Simulation summary

[PBEsol] Mn2FeNi (P4mm), (110) surface, 3.5 Å film: average nearest-neighbor distance = 2.408 angstrom, separation of the film's two opposite outermost atomic planes = 2.052 angstrom, minimum distance between any two atoms = 2.371 angstrom